Calculated properties

According to MS-B86bl, Mn5Si [Cmmm] (remark: doubtful: it includes the strain energy of another functional's geometry) has an E_form of -0.10 eV per atom.
According to r²SCAN, Zn2AsBr [I-42d] has an E_form of -0.57 eV per atom.